Calculated properties

freestanding (111)-oriented HfO2 thin film 10 cation layers thick, cut from the ferroelectric orthorhombic Pca2_1 phase, c-axis polarization, per 45 Å² cell: 1 extra F⁻ on the positive side, 1 F in place of O on the negative side by r2SCAN+rVV10 (remark: not checked against measurements) => mean cation q_Bader (cation layer 7 from the +P face) 2.66 e, mean cation q_Bader (cation layer 8 from the +P face) 2.66 e, mean cation q_Bader (cation layer 9 from the +P face) 2.67 e, mean cation q_Bader (cation layer 10 from the +P face) 2.65 e
interstitial H near the Si2N2O/Si(001) interface, 0.1 Å from interface 2 in a-Si2N2O, bonded to 1 N for q = +1 and to 1 Si for q = -1 by TASK (remark: one site in one model; its depth differs with its charge; the same calculation in HSE06 missed its lab check) => Et − Ev (+1/-1), Si 0.65 eV
clean NiSi(010) surface (indexed in Pnma with b as the shortest axis), C atom (bonded to 3 H and C; one of 2 alike) of intact adsorbed acetylacetone (enol), coverage = 0.89/nm2 by RPBE ΔSCF on r2SCAN+rVV10 geometries (remark: not checked against measurements; the thin slab distorts; the surface is metastable, as it has a lower form) => core-level C 1s binding-energy shift (relative to C bonded to 3 H and C in gaseous Hacac, a mean over 2 such atoms, after adding the adsorbate-free surface's work function) -1.28 eV
reaction Pt(CH3)2(cod)* + O* → Pt(CH3)2* + cyclo[CH(O)CH2CH2CHCHCH2CH2CH]* on Pt(111), cod: 1,5-cyclooctadiene by RPBE//rev-vdW-DF2 (remark: only an estimate, as no saddle converged) => energy barrier measured from the isolated adsorbed reactants 1.25 eV
Al(N(CH3)2)Cl2 adsorbate on NiAl(100) with Al termination by optB88-vdW//rev-vdW-DF2 (remark: the same calculation in rev-vdW-DF2 missed its lab check on binding energies) => free energy of adsorption with harmonic vibrational contributions at 200 °C and 10 Pa -1.74 eV, free energy of adsorption with harmonic vibrational contributions at 300 °C and 10 Pa -1.45 eV, free energy of adsorption with harmonic vibrational contributions at 400 °C and 10 Pa -1.17 eV
β-Si3N4(0001) surface with 6.0 OH and 6.0 NH groups per nm², N atom (in C12H33HfN4; bonded to H, 2 C and Hf) of reacted Hf(NEtMe)4 (turned into C12H33HfN4 (with H from the slab, on O)), coverage = 0.67/nm2 by r2SCAN ΔSCF on r2SCAN+rVV10 geometries (remark: not checked against measurements; the surface is metastable, as it has a lower form; other products may be lower) => XPS chemical shift of N 1s referenced to N bonded to 2 C and one Hf in TEMAHf vapor 2.76 eV, N 1s BE shift due to initial-state effects, relative to N coordinated by 2 C and Hf in gas-phase TEMAH 3.09 eV, N 1s core-level shift (final-state part only) vs. N bonded to 2 C and Hf in gas-phase tetrakis(ethylmethylamino)hafnium -0.33 eV
α-cristobalite SiO2(101) with a single-silanol surface concentration of 4.9 × 10¹⁴ cm⁻², reaction O-H* + SiCl4 + MeNH2 → O-SiCl3* + MeNH2·HCl (first ligand exchange), cell area 1.63 nm² by r2SCAN+rVV10 (remark: this method missed its lab check on barriers) => forward barrier from the adsorbed state 0.47 eV, barrier height measured from the separated reactants -0.90 eV, reverse barrier height measured from the adsorbed product state 1.62 eV, overall Ea (max. rise from any state to a later state, incl. desorption) 1.58 eV
Re in P6_3/mmc, free-standing (10-10) slab, 1.91 nm thick,, 16 atomic layers thick, outermost Re layer on each side 0.80 Å from the subsurface layer before relaxation by r2SCAN (remark: not checked against measurements) => excess energy with respect to bulk at 0 K 0.296 eV atom⁻¹, energy relative to bulk, normalised to the nominal surface area (T = 0 K) 3.08 J/m^2
attack of HF2⁻, accompanied by NH4⁺, that cleaves the Si–O bond of Si(OSiH3)(OH)2-OH (a molecular model of SiO2) in water, associative route in 1 M pre-associated etchant with 3 extra explicit solvent waters by LC-ωPBE-D3(BJ)/SMD//B3LYP-D4 (remark: this method missed its lab check) => G_rel of the reactant complex (RC) at 25 °C, with the infinitely separated reactants set to zero 17.4 kJ mol⁻¹, Gibbs free energy of the first transition state (Si-F bond formation and H transfer) relative to the separated reactants at 25 °C 47.7 kJ mol⁻¹, relative Gibbs energy of intermediate 1 (adduct, 25 °C, separated reactants = 0) 33.9 kJ mol⁻¹, relative Gibbs energy of the adduct INT2 (25 °C, separated reactants as zero) 24.2 kJ mol⁻¹, G(INT3, adduct) − G(separated reactants) at 25 °C 32.0 kJ mol⁻¹, G(TS3, Si-O breaking) − ΣG(isolated reactants) at 25 °C 38.1 kJ mol⁻¹
MgO, N_{O}-Al_{Mg} pair, ground-state configuration in each charge state by r2SCAN (remark: the supercell may bias an open shell's anisotropy; not checked against measurements) => lower bound over defect orientations of the formation energy change per unit tensile biaxial strain in the (001) plane, charge +1, Fermi level at VBM 2 meV/%, (dE_f/dε_∥)_max over orientations, (001) biaxial strain, tension positive, q = +1, EF = E_VBM 10 meV/%, dE_f/dε for uniaxial stress ∥ [110] (ε > 0 in tension, q = +1, EF = E_VBM, min. over orientations) -31 meV/%, strain coefficient of the formation energy (tension positive) for uniaxial loading along [110] with free lateral relaxation, most positive over orientations, charge +1, Fermi level at EV 33 meV/%
layered hexagonal (held flat) AlN with Mg on 25% of the cation sites and Zr on 25% of the cation sites, with the dopants filling whole columns along c, stress-free, Al24Mg12Zr12N48 cell by PBEsol (remark: not checked against measurements) => relative energy (wurtzite phase = 0) 40.0 meV per formula unit
bare Ru(0001) surface, band of the C-H stretch of CH3 bonded to N (the 4th highest in wavenumber of 7 such; 5 modes per cell) at the reacting site after the step Ta(NMe2)5 → Ta(NMe2)4* + NMe2*, 1.0 nm² surface cell by rev-vdW-DF2 (remark: the product may have lower forms) => average interatomic distance in the bonds that stretch 1.110 Å
bare Mo(110) surface, band of the symmetric C-H stretch of CH3 bonded to three Mo (one mode per cell) at the reacting site after the step GaMe3 → GaMe2* + Me*, 1.1 nm² surface cell by PBEsol (remark: the product may have lower forms) => average interatomic distance in the bonds that stretch 1.135 Å
gaseous BMe2(dmae), name: (2-dimethylaminoethoxy)dimethylborane by G0W0@ωB97X-D3(BJ)//ωB97X-D3(BJ) => binding energy of occupied level 7 counted down from the HOMO, degenerate levels counted once 13.2 eV, binding energy of occupied level 8 counted down from the HOMO, degenerate levels counted once 13.4 eV, binding energy of occupied level 9 counted down from the HOMO, degenerate levels counted once 13.5 eV, binding energy of occupied level 10 counted down from the HOMO, degenerate levels counted once 13.9 eV, binding energy of occupied level 11 counted down from the HOMO, degenerate levels counted once 14.7 eV, binding energy of occupied level 12 counted down from the HOMO, degenerate levels counted once 15.0 eV
single interstitial In atom in a-Ta50N32O18, initial guess: largest voids, structure relaxed, mean across sites by RPBE on r2SCAN geometries (remark: the same calculation in r2SCAN missed its lab check; a learned potential made the glass; some hops don't start from their lowest state; single hops understate the barrier to diffusion) => Em of the easiest single hop 2.28 eV, transition-state solution energy for the easiest hop, relative to bulk indium 4.52 eV
vacuum-separated Hf0.5Zr0.5O2 (001) slab containing 6 cation layers and constructed from the monoclinic structure (space group P21/c), Hf/Zr in alternate layers, double-sided adsorption, 3 H2O per side, cell area 27 Å² by r2SCAN+rVV10 (remark: not checked against measurements; some molecules are loosely bound and turn easily; sensitive to the arrangement of H) => effective coordination number (ECoN) of cation layer 6 from the higher-vacuum-level surface 7.1
monoclinic ZrO2, C_{i}, μ_tot(q = -1) = 1 μB, μ_tot(q = -2) = 0 μB, q = -2 in a metastable atomic configuration by DD-r2SCAN (remark: one charge is never the lowest (negative U); such barriers missed their lab check, and real ones can be far lower) => ΔEb for electron capture, q = -1 (classical, from potential energy curves along the configuration coordinate) 0.10 eV, electron capture barrier from Marcus theory (initial charge state -1) 0.09 eV
CH3NH(a) → CH3(a) + NH(a), RuAl(110), Al/Ru termination by harmonic transition-state theory on RPBE//rev-vdW-DF2 => base-10 logarithm of the forward reaction rate constant in s⁻¹ at 200 °C -1.8, base-10 logarithm of the forward reaction rate constant in s⁻¹ at 300 °C 0.8, base-10 logarithm of the forward reaction rate constant in s⁻¹ at 400 °C 2.7, log10(k_rev/s⁻¹) at 300 °C, per site at unit coverages -2.7
sinoite (Si2N2O), Ar diffusing interstitially, path: the lowest for long-range travel along one line, charge 0 by PBEsol (remark: not checked against measurements) => Em 0.70 eV, migration volume ΔVm = ∂Em/∂P 1.4 Å^3, dE_m/dε for in-plane biaxial strain, (001) plane (ε > 0 in tension) -53 meV/%, strain derivative of the migration barrier for uniaxial stress along [100] (tensile strain positive) 2 meV/%
bare NiO(100), reaction Ni* + 2 HCl(g) + 2 pyridine(g) → Ni vacancy holding 2 H + NiCl2(py)2(g) (py = pyridine) at a top Ni atom (originally bonded to 5 O), 1.38 nm² cell by ωB97M-V//r2SCAN+rVV10 (remark: not checked against measurements; a structure isn't fully relaxed; another spin state is close in energy) => overall reaction energy per atom removed -1.82 eV
GaN, F_{i}-Li_{Ga} pair, spin-polarized, total moment 1 μB at charge state -2 and 0 μB at charge state -3 by DD-r2SCAN (remark: the pair isn't bound at some charges; such values missed their lab check) => vertical photoionization energy for electron emission from charge state -3 2.07 eV, vertical photoluminescence energy for hole capture at charge -3 1.63 eV
balanced reaction W(CH3)6(g) + 6 HCOOH(g) ⟶ W(s) + 15 H2(g) + 12 CO(g) by RPBE//rev-vdW-DF2 (remark: this method missed its lab check, putting depositions too far uphill) => electronic contribution to the reaction energy 12.00 eV, Gibbs free energy change at 200 °C for gaseous reactants and products each at 1 bar -3.94 eV, Gibbs free energy change at 300 °C for gaseous reactants and products each at 1 bar -6.56 eV, Gibbs free energy change at 400 °C for gaseous reactants and products each at 1 bar -9.21 eV
the gas-phase ligand exchange RuHF4 + BH3 → RuH2F3 + BH2F by ωB97X-D3(BJ) (remark: a species has a lower, rearranged form; a species is a high-lying doublet, not what would really form) => molar reaction entropy ΔrS at T = 298 K and p = 1 bar 23.3 J/(mol K), ΔZPE of reaction 6.2 kJ mol⁻¹
wurtzite AlN in P63mc, W on Al's site, charge -1, spin 2, about Cs symmetry, nucleus: Al with 4 N at 1.85 to 1.91 Å, 3.07 Å from the atom with the most spin by HSE06 (remark: sensitive to the k-mesh; the isotropic part lacks core polarization) => a_iso(²⁷Al) 8.13 MHz, ²⁷Al anisotropic hyperfine constant b (A∥ = a + 2b) 0.79 MHz
a-SiO2 on a-InGaZnO4, O atom (bonded to 2 Ga at 1.85 to 1.86 Å and 1 In at 2.20 Å; 2.5 Å from the defect's centre; 2.4 Å into the amorphous InGaZnO4 from the interface) at an O vacancy with 2 N in place of 2 O beside it (charge +2; 1.1 Å into the amorphous InGaZnO4 from the interface) in a stack by PBEsol ΔSCF on HSE06 geometries (remark: atoms' shifts narrowly missed their lab check; one small model of the interface; includes a wider rearrangement of the stack; an unsure alignment) => O 1s chemical shift from the average binding energy in the bulk-like region of the amorphous InGaZnO4 in the absence of the defect 0.76 eV, initial-state term of the O 1s XPS chemical shift, measured from the mean peak position within the amorphous InGaZnO4 layer of the model without the defect 0.50 eV, O 1s binding energy shift arising from final-state effects, relative to the average line inside the amorphous InGaZnO4 in the absence of the defect 0.26 eV
OH-terminated α-Al2O3(0001) with 15.3 bridging OH nm⁻², band of the antisymmetric Mo-F stretch of F bonded to Mo (one mode per cell) at the reacting site after the step O-H* + O-MoF5* → (O)2MoF4* + HF (earlier: MoF6 binds at O-H and loses F as HF), 1.4 nm² surface cell by r2SCAN+rVV10 (remark: the product may have lower forms) => average interatomic distance in the bonds that stretch 1.926 Å, Cartesian spring constant between the bonded atoms along the internuclear axis 14.1 eV/Å²
amorphous gallium-zinc oxide (1:5 Ga:Zn), O atom (neighbours Ga at 1.79 Å (which has 4 O), Zn at 1.91 Å (4 O), Zn at 1.93 Å (4 O); 2.53 Å from the defect) at interstitial H (charge -1; as H on metal; nearest metals Zn at 1.6 Å, Zn at 1.7 Å, Zn at 2.5 Å, Zn at 3.0 Å and Ga at 3.0 Å) by r2SCAN ΔSCF (remark: not checked against measurements; a learned potential made the glass; usually not the lowest form at this charge; includes a lasting rearrangement of the glass; without the cell's charged background, about 0.2 eV higher per unit of positive charge) => O 1s chemical shift in binding energy, referenced to the average of all O sites in the defect-free film -0.56 eV
CoSi2 in Fm-3m, dissolved Rh, rich limits set by the pure elements or spontaneous vacancies, ignoring other compounds by r2SCAN (remark: not checked against measurements) => equilibrium interstitial diffusion activation energy Q in the Co-rich limit, measured from its lowest-energy site 2.64 eV, equilibrium interstitial diffusion activation energy Q in the Si-rich limit, measured from its lowest-energy site 3.27 eV
amorphous In-Ga-Zn oxide (In:Ga:Zn = 3:1:1), In atom (neighbours O at 2.10, 2.11, 2.12, 2.22 and 2.26 Å; nearest metal Zn at 3.04 Å), defect-free, quenched sample 7 by LAK ΔSCF on r2SCAN geometries (remark: not checked against measurements; a learned potential made the glass) => In 3d chemical shift in binding energy, referenced to the average of all In sites in the defect-free film 0.38 eV
4H-SiC in P63mc, B on Si's site next to interstitial O, 4H polytype, charge 0, C1 but nearly Cs symmetry, local vibrational mode: the 3rd highest of 3 by r2SCAN (remark: may lie within the host's longitudinal optical band) => fractional contribution to the mode kinetic energy from a C neighbour 1.45 Å away from the O of the defect 0.35, KE(defect B)/KE(mode) 0.17, KE(defect O)/KE(mode) 0.16, kinetic energy fraction of the mode localized on the larger contributor of the 2 C neighbors at 1.59 Å from the defect B 0.11, squared amplitude of the normalised mass-weighted eigenvector on a C atom 1.59 Å from the defect B, smaller of 2 such values 0.11
SiH3(NMe2) adsorbed on bare RuO2(110), associative (non-dissociative) adsorption at 0.85 nm⁻² by r2SCAN+rVV10 (remark: this method missed its lab check; the slab's magnetism is unchecked; the slab's magnetism is probably much exaggerated; at best metastable, as a reacted form is lower in r2SCAN+rVV10) => adsorption energy (negative if bound) -1.87 eV
amorphous mixed oxide of indium, gallium and zinc in the atomic proportions 3:1:2, 21 non-hydroxyl O atoms (those within 4 Å of the defect) at an O vacancy holding two H (charge +2; as one H on metal and a hydroxyl; the missing O was bonded to 1 In and 2 Zn; nearest metals Zn at 1.9 Å, Zn at 2.0 Å, In at 2.1 Å, In at 3.3 Å and Ga at 3.4 Å) by r2SCAN (remark: not checked against measurements; a learned potential made the glass; without the cell's charged background, about 0.2 eV higher per unit of positive charge) => average O 1s XPS binding-energy shift (initial-state approximation, referenced to the same atoms without the defect) 0.16 eV